Calculations on In₂Ag₂Y (space group I4/mmm, no. 139) with HSE06 yield a calculated energy gap of 0.00 eV.

Calculations on Li₂RbAgTe₂ (space group P4mm, no. 99) with MACE-MPA-0 (machine-learned potential) (remark: without LO-TO splitting) yield a top zone-centre optical mode of 395 cm⁻¹.

With r2SCAN, we obtain for Ru8Si (space group I4/mmm) a volumetric mass density of 11.45 g/cm3, a mean nearest-neighbor separation of 2.613 Å, an a-axis length of 8.016 Å, a c of 3.775 Å and a mean bond length between the Ru site and its 12 nearest neighbours of 2.667 Å.

With WC, we obtain for Zn₃CdS₃Se (space group P3m1, no. 156) (remark: without LO-TO splitting) a top zone-centre optical mode of 336 cm⁻¹.

With HSE06, we obtain for PbRb₂Te₂ (space group Ibam, no. 72) a calculated energy gap of 1.92 eV.

Calculations on TiZrMg₂O₆ (space group R3, no. 146) (+1.2% (11-20) biaxial strain) with r2SCAN yield a strain along the (11-20) plane normal of -0.905 %.

Calculations on RhAgSi₂ (space group P2₁/m, no. 11) with r2SCAN (remark: doubtful: it includes the strain energy of another functional's geometry) yield an E_f of -0.22 eV atom⁻¹.

Calculations on Co₂Pt₃ (space group Cmmm, no. 65) with PBEsol yield a bulk modulus K of 259 GPa.

With HSE06@PBE, we obtain for ZnAu₂O₄ (space group I4₁/a, no. 88) a calculated Eg^dir of 2.605 eV.

Calculations on CrO₂Cl₂ (space group P2₁, no. 4) (P = 0.5 GPa) with r²SCAN+D3(BJ) yield a mean atomic volume of 19.8 Å3/atom.

With HSEsol, we obtain for MoMn₃O₆ (space group R-3, no. 148) a calculated energy gap of 1.17 eV.

Calculations on NbVO5 (space group P4/nmm) (+1% uniaxial strain along [001]) with GW (G0W0@r²SCAN) yield a calculated energy gap of 3.25 eV.